First-principles data

compound, space group, system, experiment, method, remark, mean electron mass [m_e]
Cl1 Hg1, I4/mmm, -, -, LDA, -, 0.51
S2 W1, -, "atomically thin sheet, -1% in-plane biaxial strain", -, GLLB-SC, -, 0.64
Cr2O3, R-3c, "+2% biaxial strain in the (10-10) plane, other dimensions held", -, PBEsol, doubtful, 1.88
cubic BaTiO3, Pm-3m, uniaxially strained by +1% along [111], unstrained BaTiO3 (P4mm): electron mass 6.5 m_e, PBEsol, -, 0.57
ordered Hg0.25Zn0.75S, P3m1, -, -, PW91, -, 0.12
Al2 Hf1 Mg1 O6, P4/mmm, -, -, rev-vdW-DF2, -, 0.36
MgAgAs-type TiPtGe, -, +0.8% equibiaxial strain in (001), -, PBE+SOC, doubtful, 0.51
MgCdZn2S4, P3m1, -0.75% biaxial strain in the (0001) plane, -, mBJ, -, 0.30
calcite-type ScBO3, R-3c, [0001]–[1-100] shear strain: +1.2%, -, SCAN, doubtful, 1.43
ordered BiAl0.5Ga0.5O3, R3, -, -, PBE, -, 0.50
Fe1 Ga3, P42/mnm, "(001) plane strained biaxially by +2.4%, remaining dimensions unchanged", -, PBEsol, -, 1.05
TlO4Cl, F-43m, -, -, GLLB-SC, -, 0.88
ordered SrZr0.5Hf0.5O3, P4/mmm, -, -, LDA, -, 0.47
Br1 I2 Pb1 Rb1, Pmmm, 2 GPa, -, LDA, -, 0.21
ordered Hf0.75Zr0.25S1.25Se0.75, Cm, "(100) plane strained biaxially by +1%, remaining dimensions unchanged", -, r2SCAN+D3(BJ), -, 0.62
wurtzite CuCl, P63mc, -1.6% uniaxial strain along [1-100], "unstrained CuCl (cubic (Td), F-43m): electron mass 0.4 m_e (single crystal)", PBE, -, 0.22